NaLiTe (#189), I_Te (next to 6 Li and 3 Na), sublattice concentration 1/9
functional: DFT (r2SCAN)
lattice constant a: 7.547 Å
lattice constant c: 4.608 Å
mean distance from the doped site to its 9 nearest neighbours: 3.219 Å
change in volume per atom: 2.706 %

Ba3In3Ga2 (#194), neutral V_In, 32-atom simulation cell
functional: r2SCAN+SOC
density of states within about 0.4 eV of the Fermi level: 0.503 states/eV per atom

theta-Al2O3 (C2/m), Re substituting for Al (4-fold site), 1 in 12
functional: r2SCAN+D3(BJ)-ATM
net spin moment of the cell: 2 μB
largest spin moment on one atom: 1.085 μB

Ta3Te2 (#139), isolated sheet, 1-layer slab
functional: r2SCAN+rVV10
density of states within about 0.2 eV of the Fermi level: 0.433 states/eV per atom

ScAu2Zn2Ga (P-3m1), (11-20) surface, 8.9 Å film
functional: HISS
remark: doubtful: it includes the strain energy of another functional's geometry
surface energy: 1.00 J/m2

Ru2Ni3PtAl6 (#123)
functional: DFT (r2SCAN)
lattice constant a: 3.005 Å
lattice constant c: 16.95 Å

CdHgZn2Te3Se (#6)
functional: DFT-PBEsol
density: 6.350 g/cm³
mean distance to the nearest neighbour: 2.595 Å
lattice constant a: 7.187 Å
lattice constant b: 4.368 Å
lattice constant c: 7.544 Å
β of the conventional cell: 90.01 °

iron dinitride (#58)
functional: DFT (r2SCAN)
remark: doubtful: it relaxed to a cell whose proportions differ from the given one's by over 8%
density of states within about 0.4 eV of the Fermi level: 0.276 states/eV per atom
spin polarisation near the Fermi level: -34.42 %
shear modulus (Hill average): 154.4 GPa
Young's modulus (Hill average): 376.0 GPa
largest spin moment on one atom: 1.739 μB
Poisson's ratio (Hill average): 0.218